DFT results

α-Al<sub>2</sub>O<sub>3</sub>, interstitial Rh atom (Rh<sub>i</sub>), charge +1, spin 1, about S6 symmetry, nucleus: O with 4 Al at 1.85 to 1.98 Å, 4.66 Å from the atom with the most spin, mean of 6 alike
functional: r2SCAN on HSE06 geometries
quadrupole coupling eQVzz/h of ¹⁷O: 2.25 MHz
net spin on the atom (in its Voronoi cell): 0.003 electrons

HfZrO<sub>4</sub> (space group Pc, no. 7), La–Y defect pair (LaHf–YZr), polar orthorhombic phase, Hf and Zr in alternate (001) planes, charge -1, spin 1/2, about C1 symmetry, nucleus: O with 1 Hf at 2.02 Å, 1 Zr at 2.15 Å, 1 O at 2.28 Å and 1 La at 2.53 Å, 2.28 Å from the atom with the most spin
functional: r2SCAN on HSE06 geometries
remark: this charge is never the stable one; the defect's images may have set the spin's place
quadrupole coupling eQVzz/h of ¹⁷O: -6.11 MHz
net spin on the atom (in its Voronoi cell): 0.390 electrons

monoclinic ZrO2 (space group P21/c), Y on Zr's site next to Y on Zr's site, charge -1, spin 1/2, about C1 symmetry, nucleus: O with 2 Zr at 2.00 to 2.14 Å and 1 Y at 2.18 Å, 2.87 Å from the atom with the most spin
functional: r2SCAN on HSE06 geometries
remark: this charge is never the stable one
quadrupole coupling eQVzz/h of ¹⁷O: -1.31 MHz
net spin on the atom (in its Voronoi cell): 0.049 electrons

monoclinic HfO<sub>2</sub>, substitutional Os on the Hf site (OsHf), charge -3, spin 1/2, about C1 symmetry, nucleus: O with 1 Os at 1.97 Å and 2 Hf at 1.98 to 2.10 Å, 1.97 Å from the atom with the most spin
functional: r2SCAN on HSE06 geometries
remark: this charge is never the stable one
quadrupole coupling eQVzz/h of ¹⁷O: -2.19 MHz
net spin on the atom (in its Voronoi cell): 0.076 electrons